Calculated properties

According to r²SCAN, Zr3PbC2 in P63/mmc has a ρ_calc of 8.33 g/cm3, an energy relative to competing phases of -17 meV/atom, a cohesive energy of the solid of 6.75 eV per atom and a DOS(EF) of 0.28 per eV per atom.
According to r²SCAN, Ga2SiS in I-42d, tetragonal has a ρ_calc of 3.85 g/cm3, an energy relative to competing phases of 51 meV/atom and a cohesive energy of the solid of 3.66 eV per atom.
According to r²SCAN, Rh2NdSi2 in I4/mmm, tetragonal has a ρ_calc of 7.95 g/cm3, an energy relative to competing phases of -87 meV/atom and a DOS(EF) of 0.49 per eV per atom.
According to r²SCAN+rVV10, stannite SnHgCu2Se4 has a ρ_calc of 6.51 g/cm3, an energy relative to competing phases of 6 meV/atom, a cohesive energy of the solid of 3.23 eV per atom and a DOS(EF) of 0.01 per eV per atom. In experiments on SnHgCu2Se4 (I-42m), the density is 6.47 g/cm³ (tetragonal, experimental density).
According to r²SCAN+rVV10, LaTiSb3 in Pbcm has a ρ_calc of 6.90 g/cm3, an energy relative to competing phases of 6 meV/atom, a cohesive energy of the solid of 4.39 eV per atom and a DOS(EF) of 0.42 per eV per atom.
At the r²SCAN+rVV10 level, CuHg2InS4 in Pmn21 shows a ρ_calc of 6.34 g/cm3, an energy relative to competing phases of 20 meV/atom and a cohesive energy of the solid of 2.99 eV per atom.
At the r²SCAN level, In2CuSe3Br in P1, triclinic shows a ρ_calc of 5.13 g/cm3, an energy relative to competing phases of 57 meV/atom and a cohesive energy of the solid of 3.14 eV per atom.
At the r²SCAN level, OsCa16Si7O32 in Cm, monoclinic shows a ρ_calc of 3.29 g/cm3, an energy relative to competing phases of 47 meV/atom and a cohesive energy of the solid of 6.11 eV per atom.